Computed values

| Formula | Symmetry | Case | Method | Remark | Formation energy [eV] |
|---|---|---|---|---|---|
| Ti₅MoCu₂ | No. 139 | neutral point defect V_Ti (next to 4 Cu, 2 Mo and 8 Ti), 32-atom cell, from the pure elements | r2SCAN | - | 1.92 |
| PtNi₂CuAl₄ | No. 47 | neutral point defect Cu_Ni (site 2 of 2), 32-atom cell, from the pure elements | r2SCAN+rVV10 | - | 0.90 |
| La₄Ge₃ | No. 220 | neutral point defect Laᵢ, 28-atom cell, La-rich | HSE06 | doubtful: it includes the strain energy of another functional's geometry | 2.35 |
| Pd2ZnIn | P4/mmm | neutral In vacancy, 32-atom cell, from the pure elements | HSE06 | doubtful: it includes the strain energy of another functional's geometry | 1.31 |
| Zr₂NbPd | No. 123 | neutral point defect Zr_Pd, 32-atom cell, from the pure elements | HSE06 | doubtful: it includes the strain energy of another functional's geometry | 2.45 |
| Zr₅TaC₂N₄ | No. 187 | neutral point defect V_C, 48-atom cell, from the pure elements | PBEsol | - | 1.30 |
| Hf₂GaBi₃ | No. 115 | neutral point defect V_Bi (5-fold site), 24-atom cell, from the pure elements | PBEsol | - | 2.76 |
| GeSi₁₁ | No. 157 | neutral point defect V_Si (site 1 of 5), 36-atom cell, Ge-rich | PBEsol | - | 3.34 |
| Nb₈RhCo₂Sb₄ | No. 121 | neutral point defect Rh_Nb, 30-atom cell, from the pure elements | r2SCAN | - | 0.18 |
| ordered W₂.₅Mo₀.₅Al | No. 115 | neutral point defect V_Al, 32-atom cell, from the pure elements | PBEsol | - | 3.76 |
| ordered ZnS₀.₃₇₅Te₀.₆₂₅ | No. 6 | neutral point defect V_Zn (site 7 of 8), 32-atom cell, from the pure elements | HSE06 | doubtful: it includes the strain energy of another functional's geometry | 3.13 |
| Y₃Pt₁₂Sn | No. 123 | neutral point defect Oᵢ, 32-atom cell, from the pure elements | SOGGA11 | doubtful: it includes the strain energy of another functional's geometry | 1.27 |
| MgHfTi₂O₇ | No. 5 | neutral point defect V_O (site 3 of 4), 33-atom cell, from the pure elements | r2SCAN | - | 6.05 |
| Mo3Ni2N | P4132 | neutral Ni vacancy, 24-atom cell, from the pure elements | r2SCAN+rVV10 | doubtful: it includes the strain energy of another functional's geometry | 2.63 |
| TiSiO4 | F-43m | neutral H interstitial, 24-atom cell, from the pure elements | HSE06 | doubtful: it includes the strain energy of another functional's geometry | 2.27 |
| InNiSn | No. 216 | neutral point defect In_Ni, 24-atom cell, from the pure elements | WC | - | 1.59 |
| ordered GaAs₀.₆₂₅Sb₀.₃₇₅ | No. 25 | neutral point defect V_Ga (site 3 of 6), 32-atom cell, from the pure elements | r2SCAN-L | doubtful: it includes the strain energy of another functional's geometry | 2.84 |
| ScGe₂ | No. 15 | neutral point defect V_Ge (site 2 of 3), 48-atom cell, Ge-rich | HSE06 | doubtful: it includes the strain energy of another functional's geometry | 1.38 |
| Ta2W3S5Se5 | Cm | neutral S vacancy (site 2 of 5), 30-atom cell, from the pure elements | rVV10 | - | 3.26 |
| Hf₅ZrRu₆ | No. 65 | neutral point defect Zr_Hf (site 3 of 3), 36-atom cell, from the pure elements | r2SCAN | - | 0.28 |
| Ba₂Pt₃PdGe₄ | No. 115 | neutral point defect V_Ba, 30-atom cell, from the pure elements | HSE06 | doubtful: it includes the strain energy of another functional's geometry | 3.68 |
| gersdorffite (NiAsS) | No. 198 | neutral point defect V_Ni, 24-atom cell, from the pure elements | LDA | doubtful: it includes the strain energy of another functional's geometry | 2.10 |
| ordered Sn₀.₆Si₀.₄ | No. 8 | neutral point defect V_Sn (site 1 of 6), 30-atom cell, Si-rich | MS1 | doubtful: it includes the strain energy of another functional's geometry | 1.59 |
| Ti₄Zn | No. 139 | neutral point defect V_Ti (next to 12 Ti), 25-atom cell, Ti-rich | PBEsol | - | 2.27 |